Computed values

At the PBEsol level, Zn2CdMg2Te5 [R3m] shows a reciprocal of the direction-averaged inverse hole effective mass of 0.299 mₑ, a Voigt–Reuss–Hill shear modulus of 15.08 GPa, a VRH Young's modulus of 40.34 GPa, a stiffness matrix element C11 of 62.96 GPa and a stiffness matrix element C12 of 31.91 GPa.
According to PBEsol, NbLiTeO6 [R3] has a minimum optical phonon frequency ω_min at the Γ point (imaginary modes negative) of 167.3 1/cm, a one-third of the trace of the high-frequency dielectric tensor of 5.225, an average κL at 300 K of 10.49 W/m-K, a lattice thermal conductivity κ⊥ (normal to c) at 300 K of 9.480 W/m-K, a lattice thermal conductivity in the c direction at 300 K of 12.50 W/m-K and an average κL at 300 K (isotopically pure) of 10.56 W/m-K.
According to PBEsol, CdAuCsSe2 [Cmme] ((001) biaxial strain, ε = +1.5%) has a minimum optical phonon frequency ω_min at the Γ point (imaginary modes negative) of 25.50 1/cm, a one-third of the trace of the high-frequency dielectric tensor of 5.883 and a long-wavelength index of refraction (isotropic average) of 2.425.
At the PBEsol+DMFT level, C54 titanium digermanide [Fddd] (-1% uniaxial deformation along [001]) shows a max. long-lived d moment (PM state) of 0.056 Bohr magnetons, a max. d-shell μ_inst of 1.635 Bohr magnetons and an effective mass enhancement of 1.111.